Relaxed structures from a DFT study of an As vacancy near the interface of Al2O3 on In-terminated InAs(001)

They can include metastable forms and reference structures, such as a clean host or a free molecule. Learned potentials proposed many of the starting structures, and made any amorphous part.

A periodic cell (Al62As39H2In48O104, net moment 1 μB), relaxed in r2SCAN:
255
Lattice="12.2171 0 0 0 12.2171 0 -0.1269 -0.2775 28.9809" pbc="T T T"
In 3.307 5.478 0.029
O 10.158 10.045 0.019
In 2.723 0.22 0.33
In 6.32 8.782 0.546
In 11.959 9.035 0.535
In 6.174 3.061 0.647
In 8.945 6.162 0.59
In 9.269 11.855 0.653
As 1.385 4.23 1.449
As 4.443 7.355 1.665
As 1.468 10.617 1.784
As 10.739 1.393 1.906
As 4.415 1.536 1.88
As 7.419 10.649 2.013
As 10.62 7.447 2.117
As 7.546 4.629 2.18
In 2.992 9.002 3.243
In 0.064 5.833 3.282
In 2.843 3.039 3.36
In 9.153 2.969 3.424
In 5.9 -0.026 3.469
In 5.881 6.08 3.542
In 9.045 9.083 3.465
In 0.028 12.106 3.463
As 1.481 7.485 4.833
As 7.541 1.46 4.914
As 10.706 4.458 4.941
As 4.443 10.531 4.896
As 10.622 10.616 4.942
As 1.476 1.46 4.989
As 4.371 4.488 4.982
As 7.49 7.589 4.993
In 9.081 6.006 6.408
In 12.15 9.018 6.406
In 12.128 2.929 6.544
In 5.987 2.969 6.46
In 2.908 6.042 6.532
In 5.985 9.1 6.529
In 3.004 12.103 6.469
In 9.069 12.146 6.462
As 4.517 1.409 8.029
As 10.542 1.448 8.039
As 7.52 4.514 7.957
As 4.468 7.549 8.046
As 10.578 7.543 7.958
As 1.463 10.567 7.953
As 7.534 10.642 8.012
As 1.418 4.478 8.063
In 12.022 5.977 9.534
In 9.036 9.067 9.512
In 12.153 12.107 9.457
In 6.079 -0.054 9.616
In 2.953 2.919 9.578
In 8.996 3.015 9.56
In 5.98 5.981 9.559
In 2.996 9.124 9.575
As 1.409 7.513 10.951
As 7.464 7.581 11.046
As 10.632 10.593 10.989
As 1.245 1.531 11.076
As 4.588 4.326 11.114
As 10.454 4.555 11.128
As 4.516 10.673 11.144
As 7.607 1.452 11.203
In 9.735 0.404 12.437
In 2.899 5.893 12.383
In 2.848 0.031 12.48
In 12.109 9.001 12.488
In 8.803 5.978 12.663
In 6.002 9.068 12.685
In 11.608 2.801 12.805
In 6.153 2.926 12.897
As 1.255 4.464 13.936
As 4.317 7.452 13.912
H 7.195 9.788 13.861
As 10.45 7.612 14.016
As 1.47 10.552 13.96
As 4.247 1.492 14.193
As 7.633 4.427 14.489
As 9.636 0.182 15.031
In 9.335 9.789 15.101
In 3.004 3.381 15.548
In -0.068 6.111 15.464
In 2.922 9.061 15.524
In 5.716 5.942 15.562
In 10.206 3.044 15.718
In 12.038 11.546 15.684
In 5.369 -0.13 15.93
O 7.025 1.024 15.887
O 4.75 10.084 16.047
O 11.27 9.652 16.288
O 3.966 5.003 16.518
O 6.624 7.685 16.603
O 10.802 5.021 16.655
O 1.397 6.736 16.941
O 3.955 7.628 17.145
Al 5.287 8.754 17.092
O 8.402 9.781 17.179
O 1.029 0.065 17.318
O 8.829 2.593 17.288
O 2.298 2.591 17.367
O 9.683 7.636 17.463
O 1.798 9.591 17.465
Al 7.244 1.304 17.595
O 11.366 2.024 17.579
Al 3.055 6.11 17.621
Al 7.966 8.102 17.633
Al 9.727 5.877 17.713
O 8.103 5.276 17.838
Al 10.737 9.089 17.815
Al 0.82 1.713 17.943
O 5.932 0.108 18.058
Al 1.303 8.063 18.111
O 8.634 0.42 18.369
Al 1.839 11.116 18.362
Al 8.12 3.682 18.479
O 5.783 9.589 18.538
Al 8.692 10.93 18.481
Al 9.916 1.719 18.588
O 6.645 2.722 18.636
O 10.441 10.598 18.744
O 11.976 8.396 18.918
O 3.424 11.407 18.875
Al 2.82 3.075 19.017
O 2.575 4.831 18.974
Al 5.097 11.171 19.027
O 2.452 7.322 19.226
O 7.553 7.646 19.295
O 5.484 5.08 19.419
O 10.031 5.905 19.438
O 1.445 2.101 19.627
O 9.127 2.94 19.764
Al 6.352 6.445 19.894
O 8.062 10.156 19.893
O 0.811 11.411 19.88
Al 5.754 3.467 19.987
O 10.675 0.894 20.119
O 4.171 2.587 20.087
Al 11.227 11.441 20.088
O 11.498 3.428 20.213
Al 6.57 9.122 20.185
O 0.239 6.189 20.346
O 5.268 7.789 20.316
Al 1.91 5.604 20.449
Al 11.137 5.05 20.49
Al 3.554 7.86 20.488
Al 11.639 7.807 20.585
Al 9.05 6.618 20.782
O 5.562 10.681 20.763
O 9.888 8.157 20.927
Al 10.102 2.325 21.192
Al 0.596 2.733 21.158
O 7.462 6.063 21.23
O 2.99 9.356 21.224
Al 1.629 -0.166 21.369
Al 8.941 9.725 21.398
O 6.7 3.557 21.51
O 3.072 6.476 21.469
O 10.635 10.518 21.488
O 3.384 -0.026 21.587
O 5.952 1.045 21.608
Al 4.228 1.582 21.628
O 1.589 4.19 21.603
O 10.139 5.571 21.842
O 7.37 8.796 21.921
O 0.29 8.263 21.993
Al 4.134 10.544 21.957
O 1.053 1.281 22.112
Al 6.622 11.719 22.232
O 8.841 1.701 22.323
O 8.312 11.18 22.288
Al 7.104 2.153 22.532
O 11.323 2.701 22.503
Al 1.695 9.284 22.506
O 0.895 10.873 22.455
Al 7.069 5.134 22.686
O 3.896 2.639 22.938
O 5.264 5.153 22.945
Al 4.011 6.392 22.94
O 4.827 7.905 23.104
Al 11.466 10.724 23.066
O 5.422 10.891 23.183
Al 9.026 0.194 23.42
Al 1.417 4.58 23.369
Al 6.536 8.147 23.376
O 10.904 0.164 23.491
O 8.515 4.42 23.464
O 0.048 5.637 23.488
Al 0.008 1.545 23.582
Al 10.337 5.221 23.616
O 3.074 10.344 23.594
O 7.193 0.59 23.738
Al 0.018 7.489 23.825
Al 4.828 3.713 23.891
O 1.806 8.207 23.861
O 2.805 5.56 24.019
O 7.215 6.609 23.968
O 6.441 2.896 24.12
O 11.529 9.375 24.191
O 1.045 3.106 24.252
O 10.411 6.889 24.308
Al 4.31 11.293 24.447
O 8.954 11.338 24.926
O 4.53 0.681 25.021
Al 8.339 3.626 25.045
O 6.59 9.063 24.967
Al 2.704 9.164 25.078
O 0.733 0.84 25.203
O 10.115 4.143 25.216
Al 6.535 1.283 25.297
O 4.54 4.538 25.506
Al 7.518 10.453 25.526
Al 3.4 5.931 25.699
O 0.356 7.531 25.704
O 8.22 2.008 25.84
Al 1.344 2.434 25.848
Al 7.346 6.412 25.771
O 3.61 7.733 25.758
O 4.236 10.153 25.796
Al 12.005 9.293 25.928
O 1.466 10.132 26.023
O 7.299 4.627 26.122
Al 10.467 6.958 26.057
Al 5.237 8.424 26.204
O 6.478 11.734 26.19
O 11.412 10.948 26.423
Al 0.732 11.771 26.43
O 8.764 7.124 26.511
Al 9.724 11.207 26.542
Al 4.142 1.402 26.595
O 5.678 2.27 26.629
O 5.879 6.857 26.573
O 2.81 2.403 26.686
Al 10.936 4.022 26.767
Al 5.698 4.064 26.75
O 8.462 9.98 26.922
O 0.206 3.115 26.972
O 2.299 5.648 27.046
O 11.4 5.706 27.021
O 10.752 8.472 26.975
Al 5.148 10.99 27.119
Al 0.761 6.587 27.172
Al 8.732 1.826 27.574
O 4.087 -0.001 27.731
O 9.493 0.24 27.702
O 5.548 9.409 27.732
Al 9.117 8.605 27.799
O 10.077 2.93 27.857
O 0.998 0.387 27.986
H 9.105 5.048 28.121
O 5.032 4.274 28.372
O 0.949 7.561 28.556
O 7.532 1.699 28.793
In 11.959 2.097 28.804
O 8.026 7.77 28.955

A periodic cell (Al62As39H2In48O104, charge -1), relaxed in r2SCAN:
255
Lattice="12.2171 0 0 0 12.2171 0 -0.1269 -0.2775 28.9809" pbc="T T T"
In 3.3 5.466 0.016
In 2.684 0.183 0.336
In 6.347 8.764 0.504
In 11.947 9.024 0.546
In 6.157 3.018 0.614
In 8.975 6.158 0.586
In 9.281 11.814 0.621
As 1.384 4.222 1.437
As 4.467 7.351 1.636
As 1.467 10.589 1.799
As 10.751 1.364 1.877
As 4.403 1.513 1.869
As 7.44 10.62 1.992
As 7.558 4.603 2.124
As 10.623 7.447 2.14
In 3.04 8.996 3.238
In 2.865 3.049 3.349
In 0.095 5.833 3.282
In 5.939 -0.021 3.444
In 9.19 2.974 3.387
In 5.926 6.087 3.505
In 9.057 9.088 3.491
In 0.056 12.117 3.462
As 1.525 7.486 4.82
As 7.6 1.461 4.882
As 10.734 4.455 4.931
As 4.496 10.532 4.879
As 10.646 10.638 4.934
As 1.512 1.467 4.982
As 4.417 4.501 4.95
As 7.514 7.579 5
In 6.066 3.003 6.415
In 9.127 6.015 6.423
In -0.029 9.034 6.377
In 9.123 -0.04 6.483
In 12.165 2.935 6.545
In 2.973 6.058 6.523
In 6.032 9.117 6.54
In 3.067 12.117 6.451
As 10.611 7.596 7.938
As 1.516 10.573 7.906
As 4.642 1.409 7.964
As 1.479 4.489 8.032
As 7.565 4.526 7.969
As 7.587 10.664 8.019
As 10.6 1.467 8.071
As 4.526 7.566 8.058
In 3.109 2.944 9.477
In 12.079 6.021 9.479
In 0.019 12.095 9.455
In 6.181 0.004 9.645
In 9.029 3.027 9.607
In 6.075 6.041 9.596
In 3.015 9.138 9.563
In 9.113 9.139 9.554
As 1.463 1.531 10.947
As 1.44 7.527 10.932
As 10.728 10.634 11.034
As 4.629 4.383 11.094
As 10.479 4.673 11.066
As 7.591 7.612 11.114
As 4.543 10.729 11.1
As 7.721 1.428 11.296
In 11.753 2.79 12.438
In 2.856 5.862 12.39
In 2.925 0.064 12.535
In 10.042 0.542 12.504
In 12.072 8.904 12.527
In 5.914 9.023 12.591
In 6.269 3.061 12.83
In 9.025 6.112 12.828
As 1.133 4.475 13.909
As 4.315 7.423 13.9
As 1.581 10.448 13.891
H 7.009 10.023 13.986
As 4.323 1.618 14.199
As 10.413 7.862 14.248
As 7.679 4.495 14.529
As 10.12 0.292 15.141
In 8.134 10.941 15.205
In 12.081 6.227 15.435
In 2.951 3.485 15.455
In 5.722 5.995 15.59
In 2.951 8.995 15.556
In 10.381 3.143 15.788
In -0.031 11.113 15.755
O 7.1 0.484 15.932
In 5.07 -0.011 16.078
O 4.727 10.144 16.051
O 3.921 5.053 16.481
O 6.62 7.822 16.516
O 12.019 9.202 16.697
O 10.911 5.174 16.849
O 1.453 6.881 16.796
Al 5.279 8.838 17.118
O 4.039 7.622 17.163
O 8.243 9.948 17.171
O 1.06 0.003 17.308
O 8.813 2.513 17.257
O 2.324 2.574 17.256
Al 7.29 1.265 17.572
Al 3.006 6.192 17.58
O 9.636 7.748 17.565
Al 7.933 8.227 17.575
O 11.402 2.065 17.695
O 2.155 9.641 17.662
Al 0.863 1.671 17.843
O 8.143 5.283 17.815
Al 9.726 5.977 17.816
Al 1.151 8.24 17.938
Al 10.809 9.046 17.899
O 5.832 0.28 18.089
Al 8.154 3.679 18.42
O 8.6 0.427 18.477
Al 8.697 10.943 18.535
Al 1.911 11.179 18.454
Al 9.922 1.712 18.633
O 6.657 2.753 18.551
O 5.69 9.72 18.567
O 10.452 10.616 18.682
Al 2.875 3.113 18.877
O 2.528 4.851 18.875
O 3.426 11.698 18.99
O 11.969 8.396 19.079
Al 5.074 11.311 19.092
O 2.324 7.325 19.159
O 7.398 7.733 19.184
O 5.463 5.125 19.342
O 1.527 2.096 19.509
O 9.968 5.927 19.561
O 9.195 3.018 19.738
Al 6.311 6.498 19.848
Al 5.739 3.501 19.888
O 8.075 10.124 19.911
O 0.793 11.464 19.914
O 4.164 2.63 20.022
Al 11.208 11.446 20.091
O 10.643 0.891 20.167
Al 6.516 9.156 20.166
Al 1.896 5.686 20.341
O 5.195 7.831 20.314
O 0.171 6.115 20.411
Al 3.465 7.927 20.383
O 11.503 3.338 20.491
Al 11.074 4.978 20.529
Al 11.617 7.756 20.667
O 5.551 10.775 20.787
Al 0.827 2.754 20.968
Al 9.063 6.528 21.007
O 9.865 8.082 21.103
O 7.41 6.066 21.204
O 2.97 9.426 21.19
Al 10.08 2.345 21.28
Al 1.546 -0.092 21.428
O 6.595 3.571 21.429
O 3.038 6.542 21.415
Al 8.894 9.689 21.442
O 1.706 4.191 21.475
O 10.595 10.5 21.473
Al 4.191 1.692 21.635
O 3.292 0.086 21.667
O 5.88 1.131 21.706
O 10.067 5.352 21.947
O 7.324 8.759 21.896
Al 4.095 10.639 21.943
O 0.317 8.236 22.023
O 0.805 1.378 22.06
O 8.762 1.594 22.199
O 8.242 11.13 22.33
Al 6.59 11.817 22.282
Al 1.693 9.318 22.506
O 0.85 10.905 22.475
Al 7.118 2.312 22.625
Al 6.962 5.061 22.62
O 3.612 2.788 22.862
O 10.975 2.958 22.945
O 5.201 5.14 22.941
Al 3.99 6.426 22.885
Al 11.416 10.735 23.063
O 4.836 7.888 23.174
O 5.374 10.952 23.192
Al 1.628 4.461 23.269
Al 8.982 0.184 23.394
O 10.851 0.197 23.446
O 8.069 3.903 23.411
O 0.264 5.545 23.389
Al 6.55 8.09 23.357
Al 12.075 1.663 23.62
Al 10.756 4.897 23.576
O 3.03 10.354 23.576
O 7.213 0.616 23.777
Al 0.124 7.399 23.797
O 1.868 8.181 23.813
Al 4.643 3.73 23.891
O 7.271 6.518 23.893
O 2.87 5.541 23.999
O 6.037 2.699 24.149
O 1.077 3.096 24.241
O 10.601 6.69 24.231
O 11.508 9.374 24.165
Al 4.247 11.287 24.45
O 6.609 9.029 24.929
O 8.954 11.317 24.909
O 4.399 0.652 25.075
Al 8.333 3.593 25.102
Al 2.682 9.141 25.077
O 0.622 0.87 25.21
O 10.033 4.191 25.216
Al 6.416 1.277 25.283
O 4.459 4.492 25.548
Al 7.498 10.448 25.484
Al 3.406 5.941 25.707
Al 7.312 6.352 25.705
O 0.455 7.545 25.671
O 3.567 7.732 25.793
O 4.223 10.113 25.768
O 8.128 2 25.867
Al 1.308 2.43 25.852
Al 11.996 9.267 25.88
Al 10.437 6.885 25.952
O 1.452 10.147 25.984
O 7.244 4.583 26.115
Al 5.222 8.409 26.143
O 6.428 11.705 26.155
O 8.741 7.074 26.399
O 11.393 10.908 26.421
Al 0.689 11.767 26.407
O 5.833 6.819 26.462
Al 9.707 11.168 26.522
Al 4.073 1.359 26.656
O 5.618 2.203 26.727
Al 5.646 3.998 26.739
O 2.737 2.357 26.757
Al 10.873 4.034 26.786
O 0.144 3.117 26.948
O 10.725 8.408 26.857
O 8.431 9.952 26.89
O 2.29 5.641 27.047
O 11.412 5.701 26.956
Al 0.76 6.595 27.146
Al 5.122 10.948 27.1
Al 8.685 1.779 27.574
O 9.479 0.209 27.676
Al 9.118 8.561 27.712
O 5.55 9.366 27.692
O 4.05 -0.074 27.757
O 10.018 2.906 27.834
O 0.963 0.358 27.979
H 9.234 5.098 28.1
O 5.027 4.268 28.375
O 0.914 7.557 28.543
O 7.537 1.622 28.84
In 11.94 2.072 28.775
O 8.034 7.725 28.871
O 10.044 9.729 28.915

A periodic cell (Al62As39H2In48O104, charge -2, net moment 1 μB), relaxed in r2SCAN:
255
Lattice="12.2171 0 0 0 12.2171 0 -0.1269 -0.2775 28.9809" pbc="T T T"
In 3.293 5.471 0.015
In 2.697 0.189 0.319
In 6.308 8.77 0.504
In 11.946 9.036 0.488
In 6.162 3.018 0.617
In 8.941 6.15 0.56
In 9.249 11.84 0.637
As 1.374 4.224 1.429
As 4.431 7.353 1.635
As 1.442 10.603 1.776
As 10.728 1.368 1.896
As 4.394 1.518 1.856
As 7.395 10.633 1.979
As 7.537 4.609 2.133
As 10.621 7.44 2.075
In 2.982 8.995 3.22
In 2.834 3.038 3.33
In 0.054 5.823 3.258
In 9.147 2.959 3.391
In 9.036 9.072 3.414
In 5.883 12.18 3.445
In 5.882 6.076 3.495
In 0.003 12.091 3.456
As 1.47 7.476 4.798
As 7.538 1.443 4.875
As 1.452 1.466 4.945
As 4.367 4.489 4.931
As 10.682 4.465 4.909
As 7.483 7.592 4.94
As 4.419 10.532 4.872
As 10.592 10.595 4.911
In 5.977 2.961 6.404
In 9.07 6.032 6.384
In 12.114 8.989 6.371
In 2.953 12.104 6.437
In 9.046 12.125 6.448
In 12.114 2.937 6.505
In 2.917 6.045 6.495
In 5.992 9.106 6.484
As 4.47 1.43 7.947
As 7.499 4.522 7.883
As 1.406 10.548 7.895
As 10.553 1.428 7.982
As 1.387 4.514 8.005
As 4.497 7.543 7.989
As 10.55 7.557 7.958
As 7.505 10.635 8.002
In 2.939 2.97 9.503
In 9.005 3.027 9.454
In 6.003 5.985 9.538
In 12.013 5.992 9.537
In 2.975 9.106 9.476
In 12.12 12.076 9.458
In 5.976 -0.056 9.552
In 9.027 9.096 9.553
As 1.422 7.553 10.907
As 1.344 1.468 10.969
As 7.469 1.554 10.993
As 10.541 10.694 11.043
As 4.475 4.441 11.067
As 10.501 4.459 11.06
As 7.526 7.506 11.059
As 4.416 10.656 11.062
In -0.046 9.119 12.42
In 2.817 5.949 12.489
In 5.959 9.053 12.539
In 2.881 0.053 12.558
In 9.22 0.327 12.568
In 11.677 2.564 12.613
In 6.059 3.01 12.719
In 8.982 5.934 12.686
As 7.585 10.724 13.812
As 1.292 4.251 13.91
As 10.825 7.455 13.875
As 4.264 7.564 13.99
As 1.181 10.85 14.018
As 4.508 1.358 14.207
As 7.62 4.361 14.371
In 9.249 9.179 15.102
In 9.343 1.519 15.432
In 3.152 3.234 15.447
In 2.808 9.384 15.431
In 0.041 5.891 15.502
In 5.812 5.958 15.525
H 8.233 7.77 15.615
In 5.947 11.748 15.665
In 11.669 11.897 15.934
O 7.353 1.085 15.983
O 11.019 9.853 16.244
O 4.664 10.061 16.164
O 4.045 4.949 16.389
O 6.355 7.548 16.839
O 11.037 5.168 16.894
O 1.456 6.653 16.953
O 1.216 0.068 17.235
Al 5.087 8.695 17.231
O 8.236 9.844 17.217
O 9.04 2.527 17.306
O 2.437 2.627 17.345
O 3.766 7.603 17.433
O 1.781 9.607 17.445
Al 3.082 5.983 17.466
Al 7.917 8.094 17.502
O 9.705 7.744 17.59
Al 7.289 1.281 17.737
O 8.207 5.291 17.713
Al 9.817 5.976 17.733
Al 10.786 9.143 17.818
O 5.997 0.063 17.936
Al 1.015 1.669 17.949
O 11.539 1.77 17.862
Al 1.429 8.024 18.087
Al 8.304 3.709 18.376
Al 1.863 11.121 18.366
O 8.679 0.418 18.485
Al 8.682 10.909 18.511
O 6.794 2.762 18.64
O 5.684 9.594 18.598
Al 10.016 1.717 18.709
O 10.45 10.62 18.777
O 2.665 4.907 18.942
O 12.037 8.401 18.852
Al 3 3.165 18.953
Al 5.098 11.212 18.971
O 3.418 11.44 18.959
O 7.529 7.702 19.244
O 5.572 5.097 19.388
O 9.994 5.888 19.482
O 2.255 7.426 19.497
O 1.672 2.141 19.614
O 9.251 3.043 19.779
Al 6.382 6.497 19.868
O 8.055 10.187 19.943
O 0.789 11.513 19.87
O 4.306 2.639 20.049
Al 5.893 3.516 19.982
Al 11.2 11.486 20.131
Al 6.577 9.136 20.162
O 10.624 0.91 20.311
Al 1.949 5.751 20.403
O 0.205 6.126 20.351
O 5.28 7.806 20.386
O 11.57 3.362 20.504
Al 11.104 4.999 20.491
Al 11.682 7.794 20.516
Al 3.565 7.911 20.541
O 5.572 10.789 20.755
Al 9.09 6.598 20.854
O 9.925 8.142 20.949
Al 0.885 2.812 21.037
O 7.472 6.089 21.233
Al 10.117 2.389 21.337
O 3.02 9.426 21.256
Al 1.552 -0.051 21.39
Al 8.947 9.712 21.415
O 6.738 3.573 21.546
O 3.157 6.484 21.502
O 10.62 10.524 21.51
O 3.311 0.105 21.609
O 5.953 1.085 21.647
Al 4.26 1.659 21.604
O 1.75 4.25 21.565
O 10.116 5.473 21.866
O 0.313 8.275 21.94
O 7.376 8.796 21.924
Al 4.107 10.677 21.908
O 0.848 1.408 22.097
Al 6.618 11.727 22.209
O 8.79 1.669 22.312
O 8.296 11.156 22.335
O 0.864 10.939 22.446
Al 1.673 9.337 22.48
Al 7.1 2.175 22.593
Al 7.113 5.135 22.688
O 3.848 2.704 22.905
O 10.984 2.979 22.947
O 5.32 5.153 22.997
Al 4.081 6.399 22.957
Al 11.439 10.769 23.074
O 4.855 7.908 23.225
O 5.381 10.947 23.162
Al 1.542 4.601 23.341
Al 9.002 0.199 23.424
O 0.157 5.619 23.418
Al 6.572 8.15 23.375
O 10.873 0.219 23.486
O 8.464 4.31 23.509
Al 12.088 1.706 23.635
Al 10.48 4.941 23.572
O 3.025 10.422 23.6
O 7.187 0.582 23.777
Al 0.031 7.441 23.773
O 1.796 8.248 23.827
Al 4.805 3.722 23.905
O 7.278 6.615 23.948
O 2.88 5.591 24.042
O 6.349 2.837 24.171
O 11.501 9.385 24.16
O 1.112 3.153 24.257
O 10.483 6.733 24.27
Al 4.281 11.329 24.434
O 8.964 11.352 24.941
O 4.508 0.702 25.049
O 6.61 9.087 24.953
Al 2.681 9.198 25.046
Al 8.36 3.631 25.12
O 0.643 0.916 25.226
Al 6.509 1.288 25.317
O 10.088 4.157 25.331
O 4.511 4.496 25.54
Al 7.515 10.482 25.513
Al 3.464 5.974 25.723
Al 7.331 6.398 25.736
O 0.381 7.538 25.67
O 3.555 7.784 25.788
O 4.244 10.169 25.766
O 8.195 2.016 25.895
Al 1.337 2.476 25.863
Al 11.998 9.285 25.883
Al 10.462 6.909 26
O 1.451 10.167 25.994
Al 5.212 8.449 26.129
O 7.272 4.626 26.152
O 6.474 11.744 26.21
O 11.402 10.933 26.415
Al 0.697 11.795 26.403
O 5.81 6.843 26.455
O 8.753 7.109 26.474
Al 9.72 11.189 26.548
Al 4.124 1.39 26.632
O 5.666 2.243 26.71
O 2.779 2.37 26.744
Al 5.681 4.038 26.763
Al 10.926 4.049 26.856
O 10.735 8.45 26.912
O 8.442 9.977 26.916
O 0.206 3.146 27.005
O 2.322 5.665 27.046
O 11.422 5.731 27.047
Al 0.783 6.615 27.142
Al 5.143 10.977 27.106
Al 8.74 1.808 27.606
O 4.073 -0.034 27.743
O 9.512 0.228 27.704
Al 9.106 8.577 27.743
O 5.54 9.386 27.695
O 10.082 2.913 27.922
O 0.971 0.368 27.985
H 9.138 5.057 28.083
O 5.032 4.281 28.388
O 0.97 7.601 28.522
O 7.558 1.64 28.844
In 11.969 2.07 28.81
O 8.01 7.746 28.908
O 10.017 9.75 28.959
